Computed values

[GGA-PBEsol] ZrPtP (P-6m2, hexagonal), wavelength: 633, thickness: 10: b* value = 0.00, CIE 1976 a,b chroma = 2, solar absorptance α_s (flat surface) = 51 %, visible light transmittance of a film 10 nm thick = 24 %, spectral width of the hyperbolic region = 0.00 eV, reflectance difference between polarizations at 633 nm = 5 points
[GGA-PBEsol] SrIr2Ge2 (I4/mmm, tetragonal), wavelength: 532, thickness: 10: b* value = 0.00, CIE 1976 a,b chroma = 4, solar absorptance α_s (flat surface) = 51 %, visible light transmittance of a film 10 nm thick = 33 %, spectral width of the hyperbolic region = 0.11 eV, reflectance difference between polarizations at 532 nm = 15 points